r2SCAN+rVV10 predicts that C10H12N2O7 (P1) has a 2p-projected electron count per N site in the occupied bands of 3.7 and a barycentre of the filled part of the N 2p band referenced to the valence band edge Ev of -5.11 eV.